{"compound": "Ir(CH2CHCH2)(CO)3 on CH2CHCH2-precovered Ir(111) (3.1 CH2CHCH2/nm²)", "system": "1.61 nm² cell", "method": "r²SCAN+rVV10//rev-vdW-DF2", "remark": "the same calculation in rev-vdW-DF2 missed its lab check on clean surfaces; a bond is so stretched that an adsorbate may be little more than its pieces; a ligand is bound by another atom than usual; an adsorbed state may be short-lived; it may split as it lands", "change in adsorption energy relative to the clean surface (positive = weaker binding) [eV]": 0.83}
{"compound": "CH3O adsorbed at Ru(0001) with 1.9 nm⁻² of pre-adsorbed chd", "system": "1.59 nm² cell, chd: 1,3-cyclohexadiene", "method": "RPBE//rev-vdW-DF2", "remark": "the same calculation in rev-vdW-DF2 missed its lab check on clean surfaces; the clean surface's cell may differ in width", "change in adsorption energy relative to the clean surface (positive = weaker binding) [eV]": 0.25}
{"compound": "Rh(hfac)(CO)2 adsorbed on Rh(211) precovered with 5.6 CO per nm²", "system": "1.78 nm² cell, hfac: hexafluoroacetylacetonate", "method": "r²SCAN+rVV10//rev-vdW-DF2", "remark": "the same calculation in rev-vdW-DF2 missed its lab check on clean surfaces; the slab's lower magnetic state isn't used; it binds differently on the clean surface", "change in adsorption energy relative to the clean surface (positive = weaker binding) [eV]": 1.34}
{"compound": "Co/Si-terminated CoSi(100) precovered with 1.9 (EtCp) per nm², with SiHCl2 adsorbed", "system": "1.56 nm² cell", "method": "RPBE//rev-vdW-DF2", "remark": "the same calculation in rev-vdW-DF2 missed its lab check on clean surfaces; the clean surface's cell may differ in width", "change in adsorption energy relative to the clean surface (positive = weaker binding) [eV]": 0.10}
{"compound": "Co(iPr-amd)2 adsorbed on Si-terminated CoSi2(111) precovered with 0.7 iPr-amd per nm²", "system": "1.49 nm² cell, iPr-amd: N,N'-diisopropylacetamidinate", "method": "r²SCAN+rVV10//rev-vdW-DF2", "remark": "the same calculation in rev-vdW-DF2 missed its lab check on clean surfaces; may be bound too weakly, as this method favours another spin; it binds differently on the clean surface", "change in adsorption energy relative to the clean surface (positive = weaker binding) [eV]": 1.13}
{"compound": "PF3 adsorbed on Si-terminated IrSi(011) (axes b < a < c) precovered with 16.5 Si per nm²", "system": "1.57 nm² cell", "method": "rev-vdW-DF2", "remark": "this method missed its lab check on clean surfaces; it binds differently on the clean surface", "change in adsorption energy relative to the clean surface (positive = weaker binding) [eV]": 0.99}
{"compound": "AlH(CH3) adsorbed on Al/Sc-terminated Al3Sc(111) precovered with 2.5 (MeCp) per nm²", "system": "2.03 nm² cell", "method": "rev-vdW-DF2", "remark": "this method missed its lab check on clean surfaces; the surface itself rearranges; an adsorbed state may be short-lived; may include a further rebuilding of the surface; the clean surface's cell may differ in width", "change in adsorption energy relative to the clean surface (positive = weaker binding) [eV]": 0.20}
{"compound": "SiH3SiH2 adsorbed on the Mo(110) surface with 2.3 preadsorbed Cp ligands per nm²", "system": "1.75 nm² cell", "method": "rev-vdW-DF2", "remark": "this method missed its lab check on clean surfaces; an adsorbate has partly split; an adsorbed state may be short-lived; the clean surface's cell may differ in width", "change in adsorption energy relative to the clean surface (positive = weaker binding) [eV]": -1.38}